* YGaAl6N8 (Pm): PET-OMAD-S (machine-learned potential) modulus of rigidity (Hill average) 74.91 GPa, modulus of elasticity (Hill average) 196.5 GPa
* HgGa2S4 (mercury thiogallate) (Aem2): SevenNet-l3i5 (machine-learned potential) modulus of rigidity (Hill average) 18.24 GPa, modulus of elasticity (Hill average) 46.47 GPa, highest zone-center phonon frequency of the computed cell 356.2 cm⁻¹, energy difference ΔE with respect to the I-4 ordered configuration 20.36 meV atom⁻¹
* TiNb2TaC4 (P2/m): PET-OMat-S (machine-learned potential) modulus of rigidity (Hill average) 171.0 GPa, modulus of elasticity (Hill average) 427.4 GPa, Voigt-Reuss-Hill Poisson ratio ν_VRH 0.249, isotropic aggregate VP 7.694 km/s, S-wave velocity of the polycrystalline material 4.445 km/s, elastic Debye temperature θD 658.7 K
* CdHg4Te5 (I-4m2): PET-OMat-S+D3(BJ) (machine-learned potential) modulus of rigidity (Hill average) 13.91 GPa, modulus of elasticity (Hill average) 37.47 GPa, C11 64.12 GPa, C12 22.65 GPa, C13 35.61 GPa, C33 50.45 GPa [observed: Hg0.8Cd0.2Te (alloy, F-43m): Young's modulus = 48.1 GPa (single crystal, (111) face, Bridgman-grown)]
* InAl5P3As3 (Cm): PET-MAD-S 1.6 (machine-learned potential) modulus of rigidity (Hill average) 39.93 GPa, modulus of elasticity (Hill average) 100.8 GPa, Voigt-Reuss-Hill Poisson ratio ν_VRH 0.262, hardness (Vickers, empirical estimate) 6.030 GPa, isotropic aggregate VP 5.958 km/s, S-wave velocity of the polycrystalline material 3.385 km/s
* MoAs (molybdenum monoarsenide) (I41md): MACE-MPA-0 (machine-learned potential) modulus of rigidity (Hill average) 86.45 GPa, modulus of elasticity (Hill average) 221.8 GPa, C11 311.0 GPa, C12 171.3 GPa, C13 105.1 GPa, C33 206.9 GPa
* HfCoPt6 (P4/mmm): SevenNet-l3i5 (machine-learned potential) modulus of rigidity (Hill average) 77.94 GPa, modulus of elasticity (Hill average) 210.7 GPa, C11 309.7 GPa, C12 197.8 GPa, C13 199.6 GPa, C33 312.7 GPa
* CsYF4 (R-3m): DFT (PBEsol) modulus of rigidity (Hill average) 24.93 GPa, modulus of elasticity (Hill average) 64.82 GPa, C11 87.53 GPa, C12 44.52 GPa, C13 32.14 GPa